PBE+U predicts that hexagonal perovskite Ba<sub>3</sub>Cr<sub>2</sub>WO<sub>9</sub> has a mean atomic volume of 13.8 Å3/atom.